Computed values

BaCu3O4 (Cmmm), +1.5% uniaxial strain along [001] | DFT (LDA) | net magnetic moment μ 0.00 μ_B/atom
Ti2VIr2CuGa2 (P-4m2) | DFT (PBEsol) | net magnetic moment μ 0.23 μ_B/atom
Co2ZnPb (Immm) | vdW-DF | net magnetic moment μ 0.18 μ_B/atom
CsRbNiO2 (Cmcm) | DFT (PBEsol) | net magnetic moment μ 0.40 μ_B/atom
ScCuMnGe2 (I-4m2), in the YCuMnGe2 lattice | PBEsol+SOC | net magnetic moment μ 0.62 μ_B/atom
Ag2MnPbTe4 (I-42m), in the Ag2HgPbTe4 lattice | DFT (PBEsol) | net magnetic moment μ 0.43 μ_B/atom
Cs2CoClF5 (I4mm) | LDA+U | net magnetic moment μ 0.56 μ_B/atom
Mn2Fe2HfZrSi4 (C222), shear strain of +3.6% between the [010] and [001] directions | hybrid DFT (HSE06) | net magnetic moment μ 1.17 μ_B/atom